Calculated properties

According to DD-PBE0, O interstitial in an amorphous In-Zn mixed oxide (In:Zn = 2:1 by moles of metal) (at a site where it rests at charge 0 as a peroxide ion, with O bonded to Zn at 1.96 Å, In at 2.20 Å, In at 2.56 Å, and O bonded to Zn at 2.03 Å, In at 2.23 Å) (remark: a learned potential made the glass; not checked against measurements, and a related check on crystals missed; one site in one model) has a (2-/0) CTL below the CBM of 0.69 eV and a (2-/0) CTL above the VBM of 1.77 eV. At the DFT-HSE06 level, the F_O defect in a-In-Zn-O (In/Zn = 1/5) (on a fourfold-coordinated O site with Zn (2.02, 2.04, 2.05 Å) and In (2.30 Å) neighbors in the pristine host) (remark: a learned potential made the glass; not checked against measurements; one site in one model; the ion has left its site, so it's more like an interstitial near a neutral vacancy) shows a (1-/1+) CTL below the CBM of -0.72 eV. At the DFT-r2SCAN level, interstitial O in amorphous InGaZnO4 (cooled at 270 K/ps) (at a site where it rests at charge 0 as a peroxide ion, with O bonded to Zn at 2.00 Å, In at 2.09 Å, and O bonded to In at 2.12 Å, Zn at 2.27 Å, Zn at 2.32 Å) (remark: a learned potential made the glass; not checked against measurements, and a related check on crystals missed; a single hole may be bound too weakly; one site in one model; includes a lasting rearrangement of the glass; the holes would rather be in the valence band) shows a (1-/0) CTL below the CBM of 1.58 eV and an acceptor ionization energy (1-/0) of -0.46 eV. According to DFT-HSE06, a substitutional nitrogen impurity (N_O) in amorphous In-Ga-Zn-O of composition In:Ga:Zn = 3:2:1 (in place of an O atom that was bonded to two Ga (1.88, 1.89 Å) and two In (2.25, 2.29 Å)) (remark: a learned potential made the glass; not checked against measurements, and a related check on crystals missed; a single hole may be bound too weakly; one site in one model) has a donor ionization energy (0/1+) of 0.63 eV, a (1-/0) CTL below the CBM of 1.01 eV, a (0/1+) CTL above the VBM of 1.75 eV and an acceptor ionization energy (1-/0) of 1.38 eV. At the DFT-r2SCAN level, an interstitial O2 molecule in amorphous Ga-Zn oxide (Ga:Zn = 2:1) (at a site beside a void where it rests at charge 0 as a triplet O2 molecule, with O bonded to Zn at 2.34 Å, Zn at 2.48 Å, and O bonded to Zn at 2.37 Å) (remark: a learned potential made the glass; not checked against measurements, and a related check on crystals missed; one site in one model; includes a lasting rearrangement of the glass) shows a (2-/0) CTL below the CBM of 0.86 eV, a (1-/0) CTL below the CBM of 1.18 eV and a (2-/1-) CTL below the CBM of 0.54 eV. According to DFT-r2SCAN, a peroxide defect (q = +2) formed by hole self-trapping in amorphous In-Ga oxide with In:Ga = 1:5 (on atoms within a few Å of an O site at the top of the valence band, originally bonded to Ga at 1.77 Å, Ga at 1.79 Å) (remark: a learned potential made the glass; not checked against measurements, and a related check on crystals missed; a single hole may be bound too weakly; one site in one model; the holes would rather be in the valence band) has a (1+/2+) CTL below the CBM of 2.13 eV and a (1+/2+) CTL above the VBM of -0.12 eV. According to DFT-HSE06, a substitutional fluorine impurity (F_O) in amorphous In-Ga-Zn-O of composition In:Ga:Zn = 2:2:1 (O site originally coordinated by three In (2.12, 2.19, 2.25 Å) and one Zn (2.13 Å)) (remark: a learned potential made the glass; not checked against measurements; one site in one model; includes a lasting rearrangement of the glass) has a (1-/1+) CTL below the CBM of -0.94 eV. According to DFT-HSE06, an O-O dimer formed by self-trapped holes (peroxide, defect charge +2) in an amorphous oxide with cation ratio In:Ga:Zn = 1:2:1 (avg. of sites at the VB top) (remark: a learned potential made the glass; not checked against measurements, and a related check on crystals missed) has a (0/2+) CTL below the CBM of 1.81 eV and a (0/2+) CTL above the VBM of 0.91 eV. At the DFT-HSE06 level, the F_O defect in a-Ga-Zn-O (Ga/Zn = 1/1) (O site, original bond lengths 1.89 Å (Ga) and 1.94, 1.97, 2.05 Å (Zn)) (remark: a learned potential made the glass; not checked against measurements; one site in one model; includes a lasting rearrangement of the glass) shows a (1-/1+) CTL below the CBM of 0.11 eV. According to HSE06 (relaxed in HSE06), a substitutional fluorine impurity (F_O) in amorphous In-Ga-Zn-O of composition In:Ga:Zn = 1:3:6 (on the oxygen site formerly bound to gallium at 1.85 Å, zinc at 1.96 and 2.05 Å and indium at 2.63 Å) (remark: a learned potential made the glass; not checked against measurements; one site in one model) has a (1-/1+) CTL below the CBM of -0.39 eV. According to HISS, O vacancy in amorphous In–Ga–Zn–O with a cation ratio In:Ga:Zn of 5:1:6 (N = 162 atoms, sample 3) (remark: a learned potential made the glass; not checked against measurements) has a (+2/0) charge transition level below the conduction band minimum, between the most stable site of each charge state of -0.15 eV. According to DFT-HSE06, N on O's site in amorphous In-Zn oxide (In:Zn = 1:2) (at an O site originally bonded to Zn at 1.93 Å, Zn at 2.07 Å, Zn at 2.07 Å, Zn at 2.15 Å, Zn at 2.16 Å) (remark: a learned potential made the glass; not checked against measurements, and a related check on crystals missed; the RPA puts such levels lower in energy; one site in one model) has a (1-/1+) CTL below the CBM of 0.69 eV. At the HSE06 (relaxed in HSE06) level, the Cl_O defect in a-Ga-Zn-O (Ga/Zn = 1/5) (on a host O site, original nearest neighbours Ga (1.82 Å), Ga (1.84 Å) and Zn (1.98 Å)) (remark: a learned potential made the glass; not checked against measurements; one site in one model; the ion has left its site, so it's more like an interstitial near a neutral vacancy) shows a (1-/1+) CTL below the CBM of 0.22 eV. According to DFT-r2SCAN, a substitutional fluorine impurity (F_O) in amorphous In-Ga-Zn-O of composition In:Ga:Zn = 3:1:2 (O site, original bond lengths 1.95 Å (Ga) and 2.08, 2.19, 2.27 Å (In)) (remark: a learned potential made the glass; not checked against measurements; one site in one model; in a larger cell the conduction band may take its electrons) has a (1-/1+) CTL below the CBM of -0.44 eV. According to r²SCAN+rVV10 with spin–orbit coupling, oxygen–nitrogen-vacancy complex, with oxygen on the boron sublattice, in a free-standing hexagonal BN monolayer (remark: the electrons may not be bound; the conduction band edge is a weakly bound state; an unsure charge correction; such values missed their lab check) has a (2-/1-) CTL below the CBM of -0.85 eV. According to DD-PBE0, O vacancy in amorphous In–Ga–Zn–O with a cation ratio In:Ga:Zn of 4:2:3 (N = 168 atoms, sample 5) (remark: a learned potential made the glass; not checked against measurements) has a (+2/0) charge transition level below the conduction band minimum, between the most stable site of each charge state of 0.08 eV.